First-principles data

Within HSE06 with spin–orbit coupling, the InAlSb (18.75% In)/InGaAs (81.25% In) heterojunction on InAs(110) is found to have an electron barrier from In0.1875Al0.8125Sb into In0.8125Ga0.1875As of -1.269 eV, a hole barrier from In0.1875Al0.8125Sb into In0.8125Ga0.1875As of 0.376 eV, a computed Eg(In0.1875Al0.8125Sb) of 1.106 eV and a computed Eg(In0.8125Ga0.1875As) of 0.213 eV. the In0.1875Ga0.8125As0.75P0.25/GaAs heterojunction on GaAs(001) was studied in HSE06 with spin–orbit coupling, where its electron barrier from In0.1875Ga0.8125As0.75P0.25 into GaAs equals 0.052 eV, its hole barrier from In0.1875Ga0.8125As0.75P0.25 into GaAs equals -0.062 eV, its computed Eg(In0.1875Ga0.8125As0.75P0.25) equals 1.314 eV and its computed Eg(GaAs) equals 1.304 eV.